First-principles data

Compound, Space group, Case, Functional, Remark, Result
Al2CuPt, Imm2, lattice fixed to that of NiCuAl2, optB88-vdW, -, D(E) averaged from about 0.2 eV below to about 0.2 eV above EF 0.331 states/eV per atom; avg. Fermi velocity vF 7.529 10⁵ m/s
Hf2FeCu3Al2, P3m1, -, hybrid DFT (HSE06), -, D(E) averaged from about 0.2 eV below to about 0.2 eV above EF 0.603 states/eV per atom
Hf3Te2, I4/mmm, ε_biax = +1.2% in the (001) plane, HSE12, -, D(E) averaged from about 0.2 eV below to about 0.2 eV above EF 0.283 states/eV per atom
Ti5Sb, Cmmm, -, hybrid DFT (HSE06), -, D(E) averaged from about 0.2 eV below to about 0.2 eV above EF 0.712 states/eV per atom
cubic perovskite NbBaO3, Pm-3m, ε_biax = +1% in the (110) plane, DFT (PBEsol), -, D(E) averaged from about 0.2 eV below to about 0.2 eV above EF 0.247 states/eV per atom; strain-induced change in total energy 2.385 meV per atom; average in-plane stress (tensile positive) 3.096 GPa
Ga2Co2RhIrHf2, P-4m2, -, DFT (r2SCAN), -, D(E) averaged from about 0.2 eV below to about 0.2 eV above EF 0.277 states/eV per atom; spin polarisation of the electronic states near the Fermi level 89.93 %; maximum local spin moment 1.261 Bohr magnetons
AgMn4C2As, P-6m2, -, DFT (r2SCAN), doubtful, D(E) averaged from about 0.2 eV below to about 0.2 eV above EF 0.360 states/eV per atom
Pd8Te, I4/mmm, under uniaxial strain of +2.25% in the [110] direction, hybrid DFT (HSE06), -, D(E) averaged from about 0.2 eV below to about 0.2 eV above EF 0.569 states/eV per atom
TiHf3N2, Amm2, ε_biax = +1% in the (001) plane, OFR2, -, D(E) averaged from about 0.2 eV below to about 0.2 eV above EF 0.448 states/eV per atom
CrNi6Al, P4/mmm, -, PBEsol+SOC, -, D(E) averaged from about 0.2 eV below to about 0.2 eV above EF 0.880 states/eV per atom; maximum local spin moment 1.315 Bohr magnetons; maximum on-site orbital magnetic moment (absolute value) 0.011 Bohr magnetons
RhBaTeO6, P312, -, DFT (r2SCAN), "doubtful: the average over energy may be far from the value at the Fermi level itself, and can even change the other way", D(E) averaged from about 0.2 eV below to about 0.2 eV above EF 0.508 states/eV per atom
Au6MnHf, C2/m, under uniaxial strain of +2.4% in the [010] direction, DFT (PBEsol), -, D(E) averaged from about 0.2 eV below to about 0.2 eV above EF 0.417 states/eV per atom; spin polarisation of the electronic states near the Fermi level -12.31 %; maximum local spin moment 4.107 Bohr magnetons; strain-induced change in total energy 2.237 meV per atom; uniaxial normal stress (compression negative) 1.763 GPa
VRu2TiN4, P3m1, -, DFT (r2SCAN), -, D(E) averaged from about 0.2 eV below to about 0.2 eV above EF 0.356 states/eV per atom
Cu3V, Fm-3m, -, LDA (VWN), -, D(E) averaged from about 0.2 eV below to about 0.2 eV above EF 0.553 states/eV per atom; avg. Fermi velocity vF 2.757 10⁵ m/s
Ni2Zr3HfGe2Si2, Cm, P = 5 GPa, DFT (r2SCAN), -, D(E) averaged from about 0.2 eV below to about 0.2 eV above EF 0.535 states/eV per atom
Ta2MoAs6, C222, -, optB88-vdW, -, D(E) averaged from about 0.2 eV below to about 0.2 eV above EF 0.458 states/eV per atom
InTe, Pm-3m, at 3 GPa, DFT (PBEsol), -, D(E) averaged from about 0.2 eV below to about 0.2 eV above EF 0.627 states/eV per atom; avg. Fermi velocity vF 8.288 10⁵ m/s
PtCoMnMg, F-43m, lattice fixed to that of MgMnRhPt, r2SCAN+rVV10, -, D(E) averaged from about 0.2 eV below to about 0.2 eV above EF 0.792 states/eV per atom; avg. Fermi velocity vF 2.956 10⁵ m/s; spin polarisation of the electronic states near the Fermi level -57.98 %; maximum local spin moment 3.833 Bohr magnetons
Cu3Ni2Co2, Imm2, P = 4 GPa, vdW-DF2, -, D(E) averaged from about 0.2 eV below to about 0.2 eV above EF 1.042 states/eV per atom; spin polarisation of the electronic states near the Fermi level -67.49 %; maximum local spin moment 1.510 Bohr magnetons
Zn3Ni2Zr, P6/mmm, -, DFT (PBEsol), "doubtful: the average over energy may be far from the value at the Fermi level itself, and can even change the other way", D(E) averaged from about 0.2 eV below to about 0.2 eV above EF 0.689 states/eV per atom
Al4Pd2CaSrSi2, C2, ε_biax = +1.2% in the (100) plane, r2SCAN+rVV10+SOC, -, D(E) averaged from about 0.2 eV below to about 0.2 eV above EF 0.266 states/eV per atom
Zn2SrSb2, P-3m1, under uniaxial strain of +2.4% in the [1-100] direction, rev-vdW-DF2, -, D(E) averaged from about 0.2 eV below to about 0.2 eV above EF 0.056 states/eV per atom
SnCa2Ba, Cmcm, -, DFT (PBEsol), -, "D(E) averaged from about 0.2 eV below to about 0.2 eV above EF 0.597 states/eV per atom; G_VRH 12.68 GPa; Hill Young's modulus EH 32.20 GPa; isotropic Poisson ratio (VRH) 0.269; speed of sound (longitudinal, polycrystalline) 3.315 km s⁻¹; polycrystalline transverse sound velocity 1.863 km s⁻¹"
ZrNiGeAs, P4/nmm, P = 4 GPa, DFT (r2SCAN), -, D(E) averaged from about 0.2 eV below to about 0.2 eV above EF 0.573 states/eV per atom; spin polarisation of the electronic states near the Fermi level -58.27 %; maximum local spin moment 0.294 Bohr magnetons
CdSr2GeN, P2_1/m, -, vdW-DF2, -, D(E) averaged from about 0.2 eV below to about 0.2 eV above EF 0.491 states/eV per atom
Cu3Co3C2, R32, -, MGGAC, -, D(E) averaged from about 0.2 eV below to about 0.2 eV above EF 0.487 states/eV per atom; spin polarisation of the electronic states near the Fermi level -38.89 %; maximum local spin moment 0.909 Bohr magnetons
ZrSnSSe3, Cm, +1.6% biaxial strain in the (100) plane, DFT (LDA), -, D(E) averaged from about 0.2 eV below to about 0.2 eV above EF 0.258 states/eV per atom
W3C2, Cmcm, -, DFT (PBEsol), -, D(E) averaged from about 0.2 eV below to about 0.2 eV above EF 0.327 states/eV per atom
AlIn2TiO6, R3, "+2% (0001) biaxial strain, out-of-plane dimension fixed", DFT (PBEsol), -, D(E) averaged from about 0.2 eV below to about 0.2 eV above EF 0.377 states/eV per atom; spin polarisation of the electronic states near the Fermi level 75.12 %; maximum local spin moment 0.502 Bohr magnetons; strain-induced change in total energy 12.10 meV per atom; average in-plane stress (tensile positive) 8.956 GPa
WTa6Si, Pm-3, -, BEEF-vdW, -, D(E) averaged from about 0.2 eV below to about 0.2 eV above EF 0.802 states/eV per atom
Co2TiSi2, I4/mmm, -, DFT (r2SCAN), -, D(E) averaged from about 0.2 eV below to about 0.2 eV above EF 0.486 states/eV per atom
FeSi, Pm-3m, +1.5% biaxial strain in the (111) plane, hybrid DFT (HSE06), "doubtful: the k-mesh, or the interpolation on it, may be too coarse", D(E) averaged from about 0.2 eV below to about 0.2 eV above EF 0.049 states/eV per atom